Computed values

[revPBE] Sn2N2S (Immm) (remark: doubtful): density of states N(E) averaged over approximately EF ± 0.2 eV = 0.034 states/eV per atom
[DFT (PBE)] monoclinic ordered Si1.5Ge1.5N4 (Pm, #6), biaxially strained by +0.5% in the (001) plane: calculated smallest valence-to-conduction band gap at the same k-point = 3.101 eV
[PET-OMat-S (machine-learned potential)] tetragonal intermetallic RuCoPtAl3 (P4mm, #99): Voigt–Reuss–Hill shear modulus = 87.06 GPa, VRH-averaged elastic modulus E = 225.3 GPa, C11 = 252.9 GPa, C12 = 159.3 GPa, C13 = 123.9 GPa, C33 = 320.1 GPa
[DFT (PBEsol)] Pd3Cd3Bi2 (Pm): cell volume per atom = 20.2 Å3/atom